Calculated properties

compound	space group	method	result
Cu6AuSi2	C2/m	DFT-r2SCAN	absorptive part of the interband relative permittivity at 0.5 eV 59; absorptive part of the interband relative permittivity at 0.75 eV 45; absorptive part of the interband relative permittivity at 1 eV 29; absorptive part of the interband relative permittivity at 1.25 eV 22; absorptive part of the interband relative permittivity at 1.5 eV 17; absorptive part of the interband relative permittivity at 2 eV 16
Mg<sub>2</sub>AgAu	P4/mmm, no. 123	DFT-r2SCAN	absorptive part of the interband relative permittivity at 3 eV 3.0; absorptive part of the interband relative permittivity at 5 eV 3.6
BiIn<sub>2</sub>S<sub>4</sub>	Imma, no. 74	r²SCAN+rVV10	absorptive part of the interband relative permittivity at 0.5 eV 5.3; absorptive part of the interband relative permittivity at 0.75 eV 2.9; absorptive part of the interband relative permittivity at 1 eV 1.6; absorptive part of the interband relative permittivity at 1.25 eV 1.4; absorptive part of the interband relative permittivity at 1.5 eV 1.9; absorptive part of the interband relative permittivity at 2 eV 2.3
CrMn<sub>2</sub>AlC	P4/mmm, no. 123	DFT-r2SCAN	absorptive part of the interband relative permittivity at 0.5 eV 31; absorptive part of the interband relative permittivity at 0.75 eV 22; absorptive part of the interband relative permittivity at 1 eV 25; absorptive part of the interband relative permittivity at 1.25 eV 24; absorptive part of the interband relative permittivity at 1.5 eV 23; absorptive part of the interband relative permittivity at 2 eV 16
YAgIn<sub>6</sub>	Cmmm, no. 65	DFT-r2SCAN	absorptive part of the interband relative permittivity at 3 eV 9.8; absorptive part of the interband relative permittivity at 5 eV 3.3
Mg<sub>2</sub>Ag<sub>5</sub>Sn	I4/mmm, no. 139	DFT-r2SCAN	absorptive part of the interband relative permittivity at 3 eV 5.7; absorptive part of the interband relative permittivity at 5 eV 2.9
NbPtAl	P63/mmc	DFT-r2SCAN	absorptive part of the interband relative permittivity at 3 eV 11; absorptive part of the interband relative permittivity at 5 eV 14
Laves phase U2Fe3Ge	P63/mmc	DFT-r2SCAN	absorptive part of the interband relative permittivity at 0.5 eV 69; absorptive part of the interband relative permittivity at 0.75 eV 51; absorptive part of the interband relative permittivity at 1 eV 48; absorptive part of the interband relative permittivity at 1.25 eV 51; absorptive part of the interband relative permittivity at 1.5 eV 42; absorptive part of the interband relative permittivity at 2 eV 28
Ca<sub>3</sub>In<sub>8</sub>	C2/m, no. 12	DFT-r2SCAN	absorptive part of the interband relative permittivity at 3 eV 11; absorptive part of the interband relative permittivity at 5 eV 3.4
La<sub>2</sub>In<sub>5</sub>Bi<sub>5</sub>	C2/m, no. 12	r²SCAN+rVV10	absorptive part of the interband relative permittivity at 3 eV 15; absorptive part of the interband relative permittivity at 5 eV 5.6
Zr3Ru2Si4	C2/m	DFT-r2SCAN	absorptive part of the interband relative permittivity at 0.5 eV 54; absorptive part of the interband relative permittivity at 0.75 eV 43; absorptive part of the interband relative permittivity at 1 eV 30; absorptive part of the interband relative permittivity at 1.25 eV 25; absorptive part of the interband relative permittivity at 1.5 eV 23; absorptive part of the interband relative permittivity at 2 eV 20
TbTl<sub>3</sub>	Pm-3m, no. 221	DFT-r2SCAN	absorptive part of the interband relative permittivity at 0.5 eV 135; absorptive part of the interband relative permittivity at 0.75 eV 52; absorptive part of the interband relative permittivity at 1 eV 41; absorptive part of the interband relative permittivity at 1.25 eV 34; absorptive part of the interband relative permittivity at 1.5 eV 28; absorptive part of the interband relative permittivity at 2 eV 18
CaNi<sub>2</sub>Cu<sub>10</sub>	Fmmm, no. 69	DFT-r2SCAN	absorptive part of the interband relative permittivity at 0.5 eV 89; absorptive part of the interband relative permittivity at 0.75 eV 51; absorptive part of the interband relative permittivity at 1 eV 35; absorptive part of the interband relative permittivity at 1.25 eV 28; absorptive part of the interband relative permittivity at 1.5 eV 21; absorptive part of the interband relative permittivity at 2 eV 15
HfVSi	Pnma	DFT-r2SCAN	absorptive part of the interband relative permittivity at 0.5 eV 59; absorptive part of the interband relative permittivity at 0.75 eV 36; absorptive part of the interband relative permittivity at 1 eV 30; absorptive part of the interband relative permittivity at 1.25 eV 28; absorptive part of the interband relative permittivity at 1.5 eV 25; absorptive part of the interband relative permittivity at 2 eV 21
Hf<sub>2</sub>PtAs	P2<sub>1</sub>/m, no. 11	DFT-r2SCAN	absorptive part of the interband relative permittivity at 0.5 eV 36; absorptive part of the interband relative permittivity at 0.75 eV 34; absorptive part of the interband relative permittivity at 1 eV 27; absorptive part of the interband relative permittivity at 1.25 eV 24; absorptive part of the interband relative permittivity at 1.5 eV 19; absorptive part of the interband relative permittivity at 2 eV 13
Ba2Pt4BiSb3	P-4m2	r²SCAN+rVV10	absorptive part of the interband relative permittivity at 3 eV 9.0; absorptive part of the interband relative permittivity at 5 eV 8.4